Calculated properties

Compound	Space group	System	Theory	Remark	Result
InP	-	Pd substitutional on In (Pd(In)), net spin 3 μB at charge 0 and 2 μB at charge -1	r2SCAN	the spin is unsure; such energies were too low in their lab check	vertical photoluminescence energy for electron capture at charge 0 0.34 eV; vertical electron photoionization energy of the defect in charge state -1 0.63 eV; vertical optical emission energy, defect to valence band, charge -1 before capture 0.40 eV; vertical photoionization energy for hole emission from charge state 0 0.69 eV
InGaZnO4	P2/m	Al on Ga's site next to Li on Zn's site, with its cations ordered, net spin 2 μB at charge +1 and 1 μB at charge 0	HISS	the pair isn't bound at some charges; such values missed their lab check	vertical photoluminescence energy for electron capture at charge +1 1.86 eV; vertical photoionization energy for hole emission from charge state +1 2.18 eV
β-Si3N4	P6_3/m, hexagonal	H–Ti complex (H(i)–Ti(Si)), net spin 0 μB at charge +1 and 1 μB at charge 0, in a metastable form at charge 0	HSE06	such energies were too low in their lab check	vertical photoluminescence energy for electron capture at charge +1 2.19 eV; vertical electron photoionization energy of the defect in charge state 0 3.79 eV; vertical optical emission energy, defect to valence band, charge 0 before capture 1.97 eV; vertical photoionization energy for hole emission from charge state +1 3.57 eV
hexagonal La2O3	P-3m1	C on La's site, net spin 1 μB at charge -2 and 2 μB at charge -3, in a metastable form at charge -2	HISS	one charge is never the lowest (negative U); the same atoms are lower as another defect; such values missed their lab check	vertical photoluminescence energy for electron capture at charge -2 0.52 eV; vertical electron photoionization energy of the defect in charge state -3 3.24 eV